Computed values

Within r²SCAN+rVV10, substitutional copper on the nickel site (site 2 of 2) in ThNi (space group Pnma) (on 1 of 16 sublattice sites) (remark: doubtful: it includes the strain energy of another functional's geometry) is found to have a substitution energy of 0.53 eV.
Within r2SCAN, substitutional tellurium on the arsenic site (site 2 of 3) in Ca<sub>2</sub>Be<sub>4</sub>As<sub>3</sub>P (space group P1) (on 1 of 15 sublattice sites) (remark: doubtful) is found to have a substitution energy of 1.18 eV.
Substitutional oxygen on the nitrogen site (site 4 of 6) in GaSc<sub>2</sub>Al<sub>3</sub>N<sub>6</sub> (space group Amm2) (on 1 of 12 sublattice sites) was studied in PBEsol, where its substitution energy equals -1.59 eV.
Substitutional arsenic on the germanium site (site 3 of 3) in Si<sub>2</sub>CGe (space group P1) (on 1 of 6 sublattice sites) was studied in PW91 (remark: doubtful: it includes the strain energy of another functional's geometry), where its substitution energy equals 0.10 eV.
Substitutional tellurium on the selenium site in rock salt yttrium monoselenide (on 1 of 16 sublattice sites) was studied in r2SCAN, where its substitution energy equals 1.18 eV.
Ge substituting for As (next to 3 Ga and 3 Ti) in Ti2GaAs3 (space group P-6m2) (1 in 12) was studied in PBEsol, where its substitution energy equals 0.29 eV.
Within LDA, Bi substituting for Sn (site 2 of 2) in Sn2GeSiO8 (space group Cmm2) (1 in 4) is found to have a substitution energy of 3.74 eV.
Within SevenNet-l3i5 (machine-learned potential), F substituting for O (4-fold site) in HInO2 (space group Pmn21) (1 in 16) is found to have a substitution energy of -0.57 eV.
Within BLYP+D3(BJ), substitutional gallium on the silicon site (site 1 of 3) in Si<sub>3</sub>GeO<sub>8</sub> (space group P1) (on 1 of 6 sublattice sites) (remark: doubtful: it includes the strain energy of another functional's geometry) is found to have a substitution energy of 5.13 eV.
Within PET-MAD-S 1.6 (machine-learned potential), substitutional silver on the cadmium site in Nb<sub>2</sub>Cd<sub>3</sub>P<sub>4</sub> (space group P-43m) (on 1 of 12 sublattice sites) is found to have a substitution energy of 0.05 eV.
Within r2SCAN, substitutional hafnium on the molybdenum site in MoCrC<sub>2</sub> (space group P6<sub>3</sub>/mmc) (on 1 of 8 sublattice sites) (remark: doubtful: it includes the strain energy of another functional's geometry) is found to have a substitution energy of -0.09 eV.
Within LDA, substitutional zinc on the gallium site (site 2 of 4) in Ga<sub>4</sub>N<sub>3</sub>P (space group P3m1) (on 1 of 16 sublattice sites) (remark: doubtful: it includes the strain energy of another functional's geometry) is found to have a substitution energy of -0.01 eV.
Substitutional germanium on the arsenic site in InAlAsSb (space group R3m) (on 1 of 7 sublattice sites) was studied in PBEsol, where its substitution energy equals 0.72 eV.
Chromium replacing vanadium (Cr_V) in WVS₂Te₂ (space group P6̄m2) (1 of 4 replaced) was studied in MACE-MPA-0 (machine-learned potential) (remark: doubtful: it includes the strain energy of another functional's geometry), where its substitution energy equals 0.78 eV.
Within PBEsol, N substituting for O (site 2 of 2) in MgSeO (space group R3) (1 in 8) (remark: doubtful: it includes the strain energy of another functional's geometry) is found to have a substitution energy of 3.76 eV.
Within revPBE+D3(BJ), substitutional magnesium on the antimony site (site 1 of 2) in Bi<sub>2</sub>Sb<sub>2</sub>STe<sub>5</sub> (space group Cm) (on 1 of 6 sublattice sites) (remark: doubtful: it includes the strain energy of another functional's geometry) is found to have a substitution energy of -0.98 eV.